Compound & Symmetry & System & Theory & Remark & Result \\
\hline
Ge$_{2}$Sn$_{3}$Si$_{2}$C & Amm2 & - & r2SCAN & - & density 5.083 g/cm³; mean distance to the nearest neighbour 2.312 Å; lattice constant a 4.011 Å; lattice constant b 8.128 Å; lattice constant c 11.41 Å; mean distance from Si to its 2 nearest neighbours 2.368 Å \\
Pt2Cu2AsPS4 & Cm & at 12 GPa & r2SCAN & - & volume 15.7 Å³ per atom \\
ordered Sc$_{0.5}$In$_{0.5}$N & R$\bar{3}$m & (0001) biaxial strain, ε = +0.8% & optB86b-vdW & - & energy relative to the unstrained cell 1.895 meV/atom; mean in-plane stress, positive in tension 3.310 GPa \\
B3 MgSe & - & (001) biaxial strain, ε = +3% & LDA & - & volume 25.7 Å³ per atom \\
In$_{2}$Al$_{2}$As$_{3}$Sb & Pmm2 & - & r2SCAN & - & lattice constant a 4.233 Å; lattice constant b 4.255 Å; lattice constant c 12.02 Å; density 4.833 g/cm³; mean distance to the nearest neighbour 2.551 Å \\
Sr5CaAg4Zn2 & C2/m & at 4 GPa & r2SCAN & - & lattice constant a 10.55 Å; lattice constant b 7.388 Å; lattice constant c 8.406 Å; density 5.555 g/cm³; mean distance to the nearest neighbour 3.168 Å; shortest distance from Zn to its first shell of neighbours 3.219 Å \\
TiAg$_{3}$ & P6$_{3}$/mmc & - & HSE06 & doubtful & volume 17.7 Å³ per atom \\
MgCd$_{2}$WO$_{6}$ & R3 & under an applied pressure of 7.5 GPa & DD-RSH-CAM & - & calculated smallest direct gap 5.202 eV \\
Ti$_{2}$ZrAl$_{6}$ & P6/mmm & - & r2SCAN & - & formation energy -0.38 eV per atom \\
AgCuCl6 & P312 & - & LDA & - & density of states within about 0.2 eV of the Fermi level 0.988 states/eV per atom \\
MnSi2 & P4/mmm & - & SevenNet-l3i5 (machine-learned potential) & - & shear modulus (Hill average) 32.81 GPa; Young's modulus (Hill average) 93.66 GPa; elastic constant C11 234.6 GPa; elastic constant C12 221.5 GPa; elastic constant C13 178.3 GPa; elastic constant C33 306.3 GPa \\
MnFe$_{2}$Co$_{3}$ & P4/mmm & - & TM & doubtful: it includes the strain energy of another functional's geometry & formation energy -0.12 eV per atom \\